gas-phase dissociative electron attachment e⁻ + HCOOMe → OCH3⁻ + HCO, parent molecule: methyl formate by ωB97M-V//ωB97X-D3(BJ) (remark: not checked against measurements) => 0 K thermochemical threshold energy 2.74 eV